rev-vdW-DF2 gives AlCl₃* dissociation to AlCl₂* + Cl* on the Al/Rh termination of RhAl(110), Cl-precovered at 5.9 nm⁻² (slab area 1.01 × 10⁻¹⁴ cm² per cell) (remark: the saddle has no imaginary mode on a rigid slab; the layer rearranges into a higher form than its reference, and a lower one may exist) a length of the breaking Al-Cl bond in the transition state of 3.21 Å, a net adsorbate charge at the transition state from Bader analysis of -0.18 e and a ZPE correction to the forward barrier of -0.02 eV.